{"formula": "Co(0001) with a single adatom", "case": "reaction Co* + Hacac(g) → Co(acac)* + 0.5 H2(g) at the added Co atom (originally bonded to 3 Co), cell area 1.31 nm²", "xc": "r2SCAN+rVV10", "remark": "not checked against measurements; a state may be metastable", "ΔE_uptake of the ligand [eV]": -1.94}
{"formula": "H2O2-induced oxidation in water of the Si–Sn linkage in a SiF3–SnH3 cluster representing SiGeSn", "case": "3 additional explicit water molecules, 1 M etchant, stepwise oxidation", "xc": "ωB97M-V/SMD//B3LYP-D4", "remark": "this method missed its lab check", "ΔE_elec of the reactant complex vs. separated reactants [kJ mol⁻¹]": -23.7, "electronic energy of TS1 (Si–O bond formation and H transfer) relative to the separated reactants [kJ mol⁻¹]": -12.2, "E_elec rel. to isolated reactants (INT, adduct) [kJ mol⁻¹]": -26.4, "electronic energy of the second transition state relative to the separated reactants (Sn-O forms, Si-Sn breaks, O-O breaks and H transfer) [kJ/mol]": 11.6, "product complex (PC) electronic energy relative to infinitely separated reactants [kJ mol⁻¹]": -524.6}
{"formula": "W (110), bare", "case": "reaction Hf(MeCp)2Me(OMe) → Hf(MeCp)2(OMe)* + Me* (Hf(MeCp)2Me(OMe) = methoxo(methyl)bis(methylcyclopentadienyl)hafnium) at a full inhibitor layer of ethanol (bound by EtOH → C2H5O* + ½ H2; 6.7 per nm²), less one molecule per cell,, supercell area of 1.48 nm²", "xc": "r2SCAN+rVV10", "remark": "an unconfirmed saddle; the reference layer relaxed to a lower form", "Bader charge of the reacting W atom at the transition state [e]": 0.34, "Bader charge of the reacting Hf atom at the transition state [e]": 2.06, "Bader charge of the reacting C atom at the transition state [e]": -0.44}
{"formula": "beta-silicon nitride", "case": "Fe_{Si}, charge +1, spin 5/2, about Cs symmetry, nucleus: Si with 4 N at 1.72 to 1.74 Å, 3.03 Å from the atom with the most spin, mean of 4 alike", "xc": "HSE06 hybrid DFT", "remark": "a state with opposed spins is lower; not HSE06's ground state; the isotropic part lacks core polarization", "A_iso(²⁹Si) [MHz]": -3.01, "anisotropic ²⁹Si hyperfine constant b (A∥ = a + 2b) [MHz]": -0.61}
{"formula": "bare Al(111)", "case": "etch step HBr(g) → Br (on 1 Al) + H (on 3 Al) (HBr breaking its H-Br bond), 1.10 nm² cell", "xc": "r2SCAN+rVV10", "zero-point correction to the activation barrier from the adsorbed state [eV]": -0.09, "ZPE correction to the transition-state energy (vs. separated reactants) [eV]": -0.09, "zero-point correction to the adsorption energy before reaction [eV]": 0, "ZPE correction to the reaction energy (separated reactants → product) [eV]": 0.01}
{"formula": "the gas-phase reaction ZnCl(NHEt) → ZnCl(NH2) + C2H4", "xc": "PBE0-D3(BJ)", "transition-state imaginary wavenumber (magnitude) [cm⁻¹]": 1188, "d(C-H) of the breaking bond in the transition state [Å]": 1.701, "d(N-C) of the breaking bond in the transition state [Å]": 1.562, "forming N-H bond length in the transition state [Å]": 1.155}
{"formula": "(100) HfF4", "case": "reaction HfI3* + F* + SiI4(g) → HfI4* + SiFI3(g) at a top Hf atom (originally bonded to 6 F), cell area 1.52 nm²", "xc": "rev-vdW-DF2//r2SCAN+rVV10", "remark": "not checked against measurements", "ΔE_uptake of the ligand [eV]": 0.42}
{"formula": "the gas-phase reaction Bi(OEt)3 → Bi(OEt)2 + OEt", "xc": "a collision-limit estimate on ωB97M-V//PBE0-D3(BJ)", "remark": "not checked against measurements", "upper-bound log10 k(p→∞) at 200 °C, with k in s⁻¹": -9.6, "upper-bound log10 k(p→∞) at 300 °C, with k in s⁻¹": -4.5, "upper-bound log10 k(p→∞) at 400 °C, with k in s⁻¹": -0.9}
{"formula": "bare Si(100), with buckled dimers (p(2×2))", "case": "C atom (in CH3; bonded to 3 H, and to Si of the surface) of reacted BMe3 (split into C2H6B (on Si) and CH3 (on Si)), coverage 0.85 per nm²", "xc": "r2SCAN on r2SCAN+rVV10 geometries", "remark": "other products may be lower", "ground-state Bader charge of C [e]": -0.57, "final-state Bader charge of C, including the core-hole charge [e]": -1.39, "Bader electron gain ΔN of the adsorbate in response to core ionization (overestimates the transferred charge)": 0.24}
{"formula": "otherwise H-terminated Si0.75Ge0.25(001)-(2×1), coherently strained to Si (−1.0% strain)", "case": "reaction Ge2H6(g) → GeH3* + GeH3* (dissociative adsorption) at the two atoms of one dimer (bare Si and bare Si), surface supercell of 2.36 nm²", "xc": "ωB97M-V//r2SCAN+rVV10", "remark": "not checked against measurements; one random arrangement of the alloy", "reactant adsorption energy (negative if bound) [eV]": -0.64, "energy of reaction, from isolated reactants to product [eV]": -2.78}
{"formula": "reaction Ti(N(CH3)2)2(Cp)* → Ti(N(CH3)2)(Cp)* + N(CH3)2* on Si-terminated C54-TiSi2(111)", "xc": "RPBE//rev-vdW-DF2", "remark": "this method puts whole depositions too far uphill", "energy of reaction with all species adsorbed separately [eV]": -0.73}
{"formula": "WN", "sg": "Pm-3m, No. 221", "case": "silver at the nitrogen position, chemical potentials bounded by the elemental phases or spontaneous vacancy formation, competing compounds not considered", "xc": "RPBE on r2SCAN geometries", "remark": "not checked against measurements", "solution energy of Ag under W-rich conditions, relative to bulk Ag [eV]": 4.42, "solution energy of Ag under N-rich conditions, relative to bulk Ag [eV]": 4.89}
{"formula": "hydroxylated monoclinic HfO2(-111), with 2.3 terminal OH and 2.3 bridging OH per nm²", "case": "F atom (in F5Mo; bonded to Mo, and to Hf of the surface; one of 3 alike) of the adsorbed product of the step O-H* + MoF6 → O-MoF5* + HF, coverage 0.76 per nm²", "xc": "HSE06 ΔSCF on r2SCAN+rVV10 geometries", "remark": "its lab check passed, but had no case like this; the product may have lower forms", "F 1s XPS binding energy referred to the vacuum level of the surface before adsorption and calibrated to a single measured peak [eV]": 689.93}
{"formula": "clean α-Al2O3(0001)", "case": "surface Al atom (bonded to 3 O, and to As of the adsorbate; 0.2 Å above the adsorbate-free surface's top heavy atom) beside intact adsorbed AsH3, 0.73 nm⁻² coverage", "xc": "PBEsol ΔSCF on r2SCAN+rVV10 geometries", "remark": "its lab check passed, but had no case like this; its calibration, in a metal, may not carry over", "Al 2p3/2 XPS binding energy referred to the vacuum level of the surface before adsorption and calibrated to a single measured peak [eV]": 78.40}
{"formula": "a-InGaZnO (In:Ga:Zn = 4:1:1)", "case": "O atom (bonded to 4 In at 2.10 to 2.26 Å), quenched, defect-free, sample ID 2", "xc": "r2SCAN meta-GGA", "remark": "such values missed their lab check; a learned potential made the glass", "¹⁷O quadrupolar coupling constant C_Q [MHz]": 3.01, "asymmetry ηQ of the quadrupole coupling tensor": 0.27}
{"formula": "polar orthorhombic (Pca21) ZrO2 with Zn on 3.12% of the cation sites and compensating vacancies on 1.56% of the O sites", "case": "(111) film at +2% biaxial strain, one quasi-random Zr31ZnO63 cell", "xc": "r2SCAN+rVV10", "remark": "not checked against measurements", "mean static relative permittivity at constant strain": 28.1, "out-of-plane static dielectric constant at fixed strain": 27.5, "tr(ε∞)/3": 5.00, "long-axis (a) static dielectric constant, strain-clamped": 22.1, "strain-clamped static dielectric constant εbb": 29.9, "static k value along the polar c axis at fixed strain": 32.4}
{"formula": "hydroxylated In2O3 (bixbyite) (111), 3.4 bridging OH/nm^2", "case": "reaction O-H* + InCp → O-In* + CpH (first ligand exchange), surface supercell of 1.78 nm²", "xc": "HSE06-D3(BJ)//r2SCAN+rVV10", "remark": "r2SCAN+rVV10 missed its lab check on barriers; a higher saddle may lie on the way; a lower path may exist", "transition state energy with respect to the isolated reactants [eV]": 0.03, "barrier for the back reaction of the adsorbed products [eV]": 0.86}
{"formula": "amorphous SiO2 surface with Si-CH3 species at an areal density of 4.1 nm⁻²", "case": "O atom (bonded to C and Si of the surface) of reacted atomic O (turned into CH3O (with CH3 from the slab, on Si)), 0.69 nm⁻² coverage", "xc": "r2SCAN ΔSCF on r2SCAN+rVV10 geometries", "remark": "not checked against measurements; one small patch, and a learned potential made the glass; other products may be lower", "ΔEB(O 1s) relative to O bound to 2 H in H2O(g) [eV]": -2.63, "initial-state contribution to the oxygen 1s chemical shift from oxygen with 2 bonded hydrogen neighbours in H2O vapour [eV]": -0.21, "final-state effect on the O 1s core-electron binding energy shift from O bonded to 2 H in gaseous H2O [eV]": -2.42}
{"formula": "hydroxylated β-Ga2O3(010), with 5.8 terminal OH and 5.8 bridging OH per nm²", "case": "reaction O-H* + O-GaMe2* → (O)2GaMe* + CH4 (later ligand exchange; following O-H* + GaMe3 → O-GaMe2* + CH4; the grafted Ga is bonded to one O and one OH of the surface), 1.37 nm² cell", "xc": "ωB97M-V//r2SCAN+rVV10", "remark": "r2SCAN+rVV10 missed its lab check on barriers", "ΔE‡ [eV]": 0.95, "barrier for the back reaction of the adsorbed products [eV]": 1.42}
{"formula": "amorphous In-Ga-Zn oxide (In:Ga:Zn = 1:3:6)", "case": "O atom (of a hydroxyl; neighbours Zn at 1.94 Å (which has 3 O), Zn at 2.01 Å (4 O), Zn at 2.15 Å (4 O); H at 0.994 Å; 0.99 Å from the defect) at interstitial H (charge +1; as a hydroxyl; nearest metals Zn at 2.4 Å, Zn at 2.5 Å, Zn at 2.5 Å, Zn at 2.6 Å and Ga at 2.8 Å), 1 eV broadening, energy scale calibrated to ZnO's measured peak", "xc": "LAK with a full core hole on r2SCAN geometries", "remark": "such values missed their lab check; a learned potential made the glass", "O K-edge absorption onset at a cross section of 0.25 Mb [eV]": 533.80, "spectral centroid Ec of the oxygen K-edge absorption in the range 528 to 548 eV [eV]": 539.50, "position of the 1st of 2 absorption peaks at the O K edge [eV]": 535.4, "hν at the 2nd of 2 O K-edge absorption maxima [eV]": 539.1}
{"formula": "Ti impurity at the hcp Ru (10-13)[1-210] symmetric tilt GB", "case": "substitutional at Ru site, 2.25 solute atoms/nm²", "xc": "LAK + Landauer transport", "remark": "the same calculation in r2SCAN missed its lab check on pure metals' clean boundaries; may not be converged", "solute-induced increase in specific grain boundary resistance [fΩ m²]": 0.125, "resistance-area product [fΩ m²]": 0.443, "⟨R⟩, average electron reflection probability [%]": 43.9, "Landauer–Büttiker conductance per unit area [×10¹⁵ S/m²]": 0.9898}
{"formula": "η2-CuAl", "xc": "r2SCAN+rVV10//rev-vdW-DF2", "remark": "not checked against measurements", "ΔGf(200 °C), harmonic approximation [eV atom⁻¹]": -0.229, "ΔGf(300 °C), harmonic approximation [eV atom⁻¹]": -0.228, "ΔGf(400 °C), harmonic approximation [eV atom⁻¹]": -0.226}
{"formula": "interstitial molecular N2 in low-density amorphous InGaZnO4 (ρ = 5.24 g/cm³)", "case": "site next to a void, relaxing at q = 0 to an N2 molecule with no N–metal bonds, Fermi level at the CBM, referenced to gas-phase N2", "xc": "HSE06 hybrid DFT", "remark": "a learned potential made the glass; not checked against measurements; without dispersion; one site in one model", "defect formation energy, q = 0 [eV]": 0.03}
{"formula": "Ir(C2H4)2Cp adsorbed on Ir(211)", "xc": "detailed balance with unit sticking on r2SCAN+rVV10//rev-vdW-DF2", "remark": "the same calculation in rev-vdW-DF2 missed its lab check on binding energies; some starts fell apart, so it may be short-lived", "log10 of the rate constant for desorption in s⁻¹ at 200 °C": -26.0, "log10 of the rate constant for desorption in s⁻¹ at 300 °C": -17.9, "log10 of the rate constant for desorption in s⁻¹ at 400 °C": -12.3}
{"formula": "bare (111)-oriented copper surface", "case": "ordered monolayer of the carboxylic acid C7H5F9O2 (R-COOH → RCOO* + ½ H2, R = 1H,1H,2H,2H-perfluorohexyl), 1-molecule cell, 3.04 molecules/nm²", "xc": "rev-vdW-DF2", "remark": "this kind of calculation missed its lab check; such tilts were far too large", "angle between the chain axis and the surface normal [deg]": 52}
{"formula": "4H-SiC", "sg": "P63mc", "case": "Ni on C's site, 4H polytype, quasi-cubic (k) C site, charge +2, Ni relaxed off the site, like an interstitial beside a vacancy, no free-carrier scattering, averaged over directions", "xc": "PBEsol (partly with r2SCAN force constants) + T-matrix and Boltzmann transport", "remark": "the same calculation in r2SCAN missed its lab check on dopants that give free carriers; the defect's scattering is probably a little low; from a small supercell, whose images affect the defect strongly", "defect concentration giving ΔκL/κL,0 = −10% at 300 K [cm⁻³]": 1.5e+18, "defect concentration giving ΔκL/κL,0 = −50% at 300 K [cm⁻³]": 2.6e+19}
{"formula": "CH2CHCH2 adsorbed on Co/Si-terminated CoSi(100) precovered with 13.7 Si per nm²", "case": "1.17 nm² cell", "xc": "optB88-vdW//rev-vdW-DF2", "remark": "the same calculation in rev-vdW-DF2 missed its lab check on clean surfaces; the surface itself rearranges; the layer rearranges into a higher form than its reference, and a lower one may exist", "formation energy referenced to gas-phase CH4 and H2 [eV]": 1.71, "change in E_ads with respect to the pristine surface (positive = less strongly bound) [eV]": -0.12}
{"formula": "bare MgO(100) surface", "case": "surface O atom (bonded to 4 Mg, and to Mo of the adsorbate; 0.5 Å above the adsorbate-free surface's top heavy atom) beside intact adsorbed MoO2Cl2, 0.71 nm⁻² coverage", "xc": "PBEsol ΔSCF on r2SCAN+rVV10 geometries", "remark": "its lab check passed, but had no case like this; a bond of the surface opens", "O 1s XPS binding energy referred to the vacuum level of the surface before adsorption and calibrated to a single measured peak [eV]": 535.28, "O 1s core-level shift with respect to the substrate line [eV]": 1.24}
{"formula": "amorphous Hf2Si2O5N2", "case": "reaction Hf-N + HF → Hf-F + H-N of one molecule with one Hf-N bond, at one 2.22 Å bond picked as typical, with the attacked Hf bonded to 3 O and 4 N, and the leaving N to 4 Hf at angles of 94°, 112° and 113° to the bond", "xc": "r2SCAN+rVV10", "remark": "this method missed its lab check on reaction energies; a learned potential made the glass; other bonds change too; the search is unsure in glasses with a metal; the molecule splits at another bond first; the attacked bond doesn't fully break", "ΔGr (T = 25 °C, pi = 1 bar for every gas) [eV]": -0.27, "ΔGr (T = 400 °C, pi = 1 bar for every gas) [eV]": 0.31, "ΔGr (T = 900 °C, pi = 1 bar for every gas) [eV]": 1.06}
{"formula": "AlCpI adsorbed on Al/Ni-terminated NiAl(110)", "xc": "rev-vdW-DF2", "remark": "this method missed its lab check; some starts fell apart, so it may be short-lived", "formation energy referenced to solid Al and gas-phase CH4, HI and H2 [eV]": 3.27}
{"formula": "wurtzite AlN co-doped with Si on 4.17% of cation sites and C on 4.17% of anion sites", "case": "unstressed, disorder represented by a single Al46Si2C2N46 quasirandom cell", "xc": "r2SCAN+rVV10", "c-axis longitudinal speed of sound under open-circuit conditions [km s⁻¹]": 11.21}
{"formula": "a-InGaZnO (In:Ga:Zn = 3:1:2)", "case": "Zn atom (neighbours O at 1.85, 1.94, 1.99 and 2.28 Å; nearest metal Zn at 2.78 Å; 2.86 Å from the defect) at an O vacancy (charge +2; the missing O was bonded to 1 In, 1 Ga and 2 Zn; nearest metals Zn at 2.6 Å, Zn at 2.9 Å, Ga at 3.1 Å, In at 3.1 Å and In at 3.4 Å)", "xc": "LAK ΔSCF on r2SCAN geometries", "remark": "not checked against measurements; a learned potential made the glass; includes a lasting rearrangement of the glass; without the cell's charged background, about 0.2 eV higher per unit of positive charge", "EB(Zn 2p) − ⟨EB(Zn 2p, defect-free film)⟩ [eV]": 0.51}